DFT results

Formula & Symmetry & Case & Method & Result \\
\hline
SrLu$_{2}$S$_{2}$H$_{4}$ & I4/mmm & +1% uniaxial strain along [100], other dimensions held & LDA & E(ε) − E(0) 0.670 meV/atom; uniaxial stress σ (positive in tension) 1.739 GPa \\
HfSnO$_{4}$ & Pmmm & - & MN15-L & calculated minimum direct energy gap 3.259 eV \\